Calculated properties

Q: What does HSE06 give for Zn_Ni in Cr2NiS4 [I41/amd, #141] (on 1 of 4 sublattice sites) (remark: doubtful)?
A: The net magnetic moment of the simulation cell (spin only) is 18 μB and the largest atomic spin magnetic moment is 2.954 μB.